Simulation summary

Ti2PtNiGe2 [R3m], +2% uniaxial strain along [0001], other dimensions held
functional: r2SCAN meta-GGA
average nearest-neighbour interatomic distance: 2.479 angstrom
minimum distance from Ni to its nearest neighbors: 2.446 angstrom
maximum first-shell Ni–neighbour separation r_max: 2.497 angstrom

AlBP2 [Pmn21], uniaxial [001] strain of +0.8%
functional: r2SCAN meta-GGA
V/N: 15.8 A^3/atom

CuNiS2 [P-4m2]
functional: r2SCAN+rVV10
DOS within ~0.4 eV of EF: 0.927 states/eV per atom
Voigt–Reuss–Hill shear modulus: 15.70 GPa
Hill-averaged Young's modulus: 41.33 GPa
C11: 79.93 GPa
C12: 36.99 GPa
C13: 22.00 GPa

Cd3Zn4Se7 [R3]
functional: DD-PBE0
calculated Eg^dir: 1.877 eV

AuCsSe3 [C2/c], [001], [010] shear strain component = +3.6%
functional: HLE17
calculated Eg^dir: 1.423 eV

RuTi2 [P-3m1]
functional: r2SCAN meta-GGA
formation energy: -0.54 eV/atom

monoclinic fergusonite lutetium orthoniobate, +1% isotropic strain within the (001) plane
functional: HSE06+BSE
remark: doubtful
EB of the lowest-lying direct exciton: 0.835 eV
first bright exciton energy EX: 4.857 eV
index of refraction at 589 nm (excitons included): 2.228

AuCs4HCl2 [P2/m]
functional: LAK
conduction-band effective mass: 0.50 m_0

rhombohedral Al4C3 [R-3m], +3.6% shear strain between [0001] and [11-20]
functional: r2SCAN meta-GGA
lowest optical-branch frequency at the BZ center (negative for an imaginary mode): 174.9 cm^-1
ε∞ (isotropic average): 7.263
long-wavelength refractive index n∞ averaged over polarisation directions: 2.695
expt.: unstrained Al4C3 (hexagonal, R-3m): refractive index = 2.7 (at 589 nm)

AgLiSe [Cmme]
functional: DFT (PBEsol)
ε∞ (isotropic average): 6.227
long-wavelength refractive index n∞ averaged over polarisation directions: 2.495

HfTiNb2Ge2 [I4mm]
functional: PET-MAD-S 1.6 (machine-learned potential)
lowest optical-branch frequency at the BZ center (negative for an imaginary mode): 95.85 cm^-1

zinc metagermanate (ZnGeO3) [Amm2], uniaxial [010] strain of +0.8%
functional: r2SCAN meta-GGA
cell parameter a: 3.002 angstrom
lattice constant b: 5.612 angstrom
c: 8.442 angstrom
density ρ: 4.344 g cm⁻³
average nearest-neighbour interatomic distance: 1.800 angstrom
minimum distance from Ge to its nearest neighbors: 1.725 angstrom

TlPtTiLi [F-43m]
functional: RPA@r2SCAN
formation energy: -0.49 eV/atom

InPS3Se [P1], +3% uniaxial deformation along [001], cell otherwise fixed
functional: DFT (PBEsol)
remark: without LO-TO splitting
highest phonon wavenumber at q = 0 (without LO–TO splitting): 532 cm^-1

Ca2Sr3BaS6 [Cm]
functional: r2SCAN meta-GGA
static k value: 11.3

ordered Mg0.6Zn0.4Se [I-4m2], uniaxial [110] strain of +3%
functional: LDA+U
V/N: 23.6 A^3/atom